Calculated properties

crystal & space group & system & observed & theory & result \\
\hline
Ni$_7$Fe$_2$Si$_3$O$_{16}$ & R3m & - & - & r2SCAN & density ρ 5.37 g/cm³; energy above the convex hull of competing phases 13 meV/atom; cohesive energy of the solid 5.47 eV atom⁻¹ \\
Ge$_3$MoN$_4$ & R-3m & - & - & r2SCAN & density ρ 6.23 g/cm³; energy above the convex hull of competing phases 214 meV/atom; cohesive energy of the solid 4.60 eV atom⁻¹; DOS at the Fermi level 0.24 per eV per atom \\
ordered MoOBr$_{0.5}$Cl$_{2.5}$ & Pc & - & - & r²SCAN+U+rVV10 & density ρ 3.50 g/cm³; energy above the convex hull of competing phases 20 meV/atom \\
Bi2MnHfS6 & Pmn21 & - & - & r²SCAN+rVV10 & density ρ 6.13 g/cm³; energy above the convex hull of competing phases 34 meV/atom; cohesive energy of the solid 4.33 eV atom⁻¹ \\
WBO$_4$ & I4$_1$/amd & - & - & r2SCAN & density ρ 8.09 g/cm³; energy above the convex hull of competing phases 104 meV/atom; cohesive energy of the solid 6.52 eV atom⁻¹ \\
Bi$_6$O$_4$(SO$_4$)S$_4$ & P-1 & no spin & - & r²SCAN+rVV10 & density ρ 7.68 g/cm³; cohesive energy of the solid 3.95 eV atom⁻¹ \\
BaNi4O8 & P-3m1 & - & - & r²SCAN+U & density ρ 4.85 g/cm³; energy above the convex hull of competing phases 79 meV/atom \\
Mn$_2$Sc$_2$S$_5$ & C2/m & - & - & r²SCAN+rVV10 & density ρ 3.43 g/cm³; energy above the convex hull of competing phases 39 meV/atom; cohesive energy of the solid 5.11 eV atom⁻¹ \\
CaF$_2$ & C2/m & - & CaF2 (Fm-3m): density 3.18 g/cm³ (natural), cohesive energy 5.35 eV per atom & r2SCAN & density ρ 2.60 g/cm³; energy above the convex hull of competing phases 97 meV/atom; cohesive energy of the solid 5.43 eV atom⁻¹ \\
MgB2O4 & I-4 & - & - & r2SCAN & density ρ 3.16 g/cm³; energy above the convex hull of competing phases 50 meV/atom; cohesive energy of the solid 6.35 eV atom⁻¹ \\
SrRu$_2$Si & P2$_1$/m & - & - & r2SCAN & density ρ 6.02 g/cm³; energy above the convex hull of competing phases 87 meV/atom; cohesive energy of the solid 5.16 eV atom⁻¹; DOS at the Fermi level 0.50 per eV per atom \\
La2Yb2Te5 & C2/m & - & - & r²SCAN+rVV10 & density ρ 6.49 g/cm³; energy above the convex hull of competing phases 52 meV/atom; cohesive energy of the solid 4.64 eV atom⁻¹; DOS at the Fermi level 0.44 per eV per atom \\
Au$_2$Si$_3$Bi & Pmma & - & - & r2SCAN & density ρ 8.80 g/cm³; energy above the convex hull of competing phases 56 meV/atom; cohesive energy of the solid 3.81 eV atom⁻¹; DOS at the Fermi level 0.22 per eV per atom \\
Mn$_2$FeCo & P4/nmm & - & - & r2SCAN & density ρ 7.57 g/cm³; energy above the convex hull of competing phases 76 meV/atom; cohesive energy of the solid 4.06 eV atom⁻¹; DOS at the Fermi level 0.61 per eV per atom \\
Co$_6$InN$_3$ & Cmmm & - & - & r2SCAN & density ρ 5.20 g/cm³; energy above the convex hull of competing phases 60 meV/atom; cohesive energy of the solid 4.48 eV atom⁻¹; DOS at the Fermi level 0.45 per eV per atom \\
Ag3InGeO5 & Cm & - & - & r2SCAN & density ρ 7.33 g/cm³; energy above the convex hull of competing phases 27 meV/atom; cohesive energy of the solid 3.97 eV atom⁻¹ \\
Sc$_4$MgFe$_2$Ni & R3m & - & - & r2SCAN & density ρ 4.21 g/cm³; energy above the convex hull of competing phases 126 meV/atom; cohesive energy of the solid 4.05 eV atom⁻¹; DOS at the Fermi level 0.85 per eV per atom \\
ZnRh$_2$SnO$_6$ & P2$_1$ & - & - & r²SCAN+rVV10 & density ρ 7.16 g/cm³; energy above the convex hull of competing phases 43 meV/atom; cohesive energy of the solid 4.76 eV atom⁻¹ \\
Na$_2$PdTe$_2$ & Cmc2$_1$ & - & - & r²SCAN+rVV10 & density ρ 5.04 g/cm³; cohesive energy of the solid 3.13 eV atom⁻¹ \\
In2BiSb & Cmmm & - & - & r²SCAN+rVV10 & density ρ 6.06 g/cm³; energy above the convex hull of competing phases 81 meV/atom; cohesive energy of the solid 2.68 eV atom⁻¹; DOS at the Fermi level 0.01 per eV per atom \\
Zn2SbAs & P212121 & - & - & r²SCAN+rVV10 & density ρ 6.31 g/cm³; energy above the convex hull of competing phases 43 meV/atom; cohesive energy of the solid 2.41 eV atom⁻¹ \\
Hf$_3$GeC$_2$ & P6$_3$/mmc & - & - & revTPSS & density ρ 12.01 g/cm³; DOS at the Fermi level 0.26 per eV per atom \\
La3As4 & I4/mmm & - & - & r²SCAN+rVV10 & density ρ 5.78 g/cm³; energy above the convex hull of competing phases 235 meV/atom; cohesive energy of the solid 4.91 eV atom⁻¹; DOS at the Fermi level 0.55 per eV per atom \\
BaV$_2$S$_5$ & Pmmn & - & - & r²SCAN+rVV10 & density ρ 3.70 g/cm³; energy above the convex hull of competing phases 126 meV/atom; cohesive energy of the solid 4.77 eV atom⁻¹ \\